First-principles data

Within HISS, the (0 1 0) surface of Y6Rh5Pd in Cmmm (14.4 Å slab) is found to have a WF of 3.43 eV.
The (0 1 0) surface of MgY3Ir3Zn2 in Amm2 (12.2 Å slab) was studied in SG4, where its WF equals 2.88 eV.
Within DFT (PBEsol), a (100) film of Au4Cu5Zn (about 13 Å thick (on the ordered crystal's own axes)) is found to have a WF of 4.79 eV.
The (1 0 1) surface of Sc3CoCu2 in P4/mmm (9.0 Å slab) was studied in r2SCAN+rVV10, where its WF equals 3.54 eV.
The (1 0 0) surface of La6ZnIn in I4/mmm (10.6 Å slab) was studied in HSE06 hybrid DFT, where its WF equals 2.92 eV.
The (1 0 0) surface of ordered Sn0.5Si2Ge1.5C in Imm2 (5.2 Å slab) was studied in r2SCAN meta-GGA, where its WF equals 4.65 eV.
The (1 0 1) surface of NbRh in P4/mmm (11.4 Å slab) was studied in HSE06 hybrid DFT (remark: doubtful: the cells may differ in a second way, such as a distortion that only some of them made, so their differences needn't come from the stated change), where its WF equals 4.32 eV.
The (11-20) surface of Ni2Ag2In5Bi in P3m1 (9.0 Å slab) was studied in r2SCAN meta-GGA, where its WF equals 4.10 eV.
A (001) film of CaCo4Sn6 (about 9 Å thick (on the ordered crystal's own axes)) was studied in HSE12s (remark: doubtful: this k-mesh is coarse for a metal), where its WF equals 4.51 eV.
Within SOGGA, the (110) surface of TiRh2Al3 in P4/mmm (8.3 Å film) is found to have a WF of 4.52 eV.
Within HSE06 hybrid DFT, the (100) surface of SrPdCuGe2 in I-4m2 (8.6 Å film) is found to have a WF of 3.88 eV.
The (11-20) surface of ScAuIn in P63/mmc (9.5 Å film) was studied in HISS, where its WF equals 4.26 eV.
The (0 1 0) surface of Ru2CuAl3 in Cmmm (12.5 Å slab) was studied in BEEF-vdW, where its WF equals 4.92 eV.
The (1 0 0) surface of K2CuO2 in I4/mmm (7.7 Å slab) was studied in DFT-LDA (remark: doubtful), where its WF equals 3.48 eV.
Within HISS, the (1 0 0) surface of perovskite LaTiO3 in Pnma (11.2 Å slab) is found to have a WF of 3.01 eV.
The (1 0 0) surface of ordered Hf0.5Ti1.5P in I4mm (7.2 Å slab) was studied in r2SCAN+SOC, where its WF equals 3.77 eV.
Within WC, the (11-20) surface of Ag6Cu in R-3m (5.7 Å film) is found to have a WF of 4.03 eV.
Within HSE12s, the (110) surface of Ir2Ni5Ga in Fmmm (4.2 Å film) (remark: doubtful) is found to have a WF of 4.54 eV.
Within rev-vdW-DF2, a (100) film of CaNiCN (about 9 Å thick (on the ordered crystal's own axes), with Sr for the outermost Ca) is found to have a WF of 2.81 eV.
Within HSE06 hybrid DFT, the (1 0 0) surface of Mg5In in Amm2 (6.5 Å slab) is found to have a WF of 3.29 eV.
Within rev-vdW-DF2, the (001) surface of Ti2Rh3 in I4/mmm (14.9 Å film) is found to have a WF of 4.64 eV.
Within r2SCAN+D3(BJ)-ATM, the (11-20) surface of NbMoRuC in P-6m2 (7.5 Å slab) is found to have a WF of 3.96 eV.
The (10-11) surface of Ta5Nb2Ni6 in R-3m (12.5 Å film) was studied in HISS, where its WF equals 4.31 eV.
Within DFT (PBEsol), the (10-10) surface of BaCu4As2 in R-3m (4.8 Å film) is found to have a WF of 3.71 eV.
Mo on the Nb site in a sheet of PdNb2Te6 (1 out of 6) was studied in DFT (PBEsol), where its WF equals 4.52 eV.
Within WC, the (0 0 1) surface of TaNiB in Cmcm (6.1 Å slab) is found to have a WF of 4.49 eV.
The (1 1 1) surface of Ba2Sr6Au in Fm-3m (7.0 Å slab) was studied in HSE06 hybrid DFT, where its WF equals 2.54 eV.
Within r2SCAN meta-GGA, the (11-20) surface of Sc2SiSe in R-3m (11.3 Å slab) is found to have a WF of 4.05 eV.
Within DFT (PBEsol), the (001) surface of RhPt2Bi4 in C2/m (12.1 Å film) is found to have a WF of 4.26 eV.
Within r2SCAN+rVV10, a sheet of Mn2Ga2Se5 in P-3m1 (1-layer slab) (remark: not the ground state) is found to have a WF of 4.06 eV.
Within TM, the (1 1 0) surface of RhAuCu2 in P4/mmm (3.9 Å slab) is found to have a WF of 5.17 eV.
The (0 1 0) surface of TaMn2B4 in Immm (4.7 Å slab) was studied in HSE06 hybrid DFT (remark: doubtful), where its WF equals 4.87 eV.